Computed values

(100) CsCl-type YMg surface; r2SCAN; surface energy: 1.03 J/m2
orthorhombic TaNiB in #63; r2SCAN; density: 12.63 g/cm³; energy above competing phases: 31 meV/atom; cohesive energy: 6.91 eV/atom; states at Fermi level: 0.33 per eV per atom
NaNb3O8 in P21/c; r2SCAN; density: 4.87 g/cm³; energy above competing phases: -14 meV/atom; cohesive energy: 6.44 eV/atom
Ba16SbP7O24N8 in Cm; r2SCANh; net moment: 0.00 μB/atom
PtGa in P63/mmc; r2SCAN; density: 13.04 g/cm³; energy above competing phases: -72 meV/atom; cohesive energy: 4.97 eV/atom; states at Fermi level: 0.23 per eV per atom
(0001) trigonal magnesium antimonate surface in #162; r2SCAN; surface energy: 0.76 J/m2
Mg2GeSe4 in Pnma; r2SCAN; computed band gap: 1.87 eV; vs lab value: band gap = 2.02 eV (orthorhombic, single crystal)
triclinic Ba₁₆Sn₇GeS₃₂ in #1; DD-r2SCANH with spin-orbit coupling; computed band gap: 3.68 eV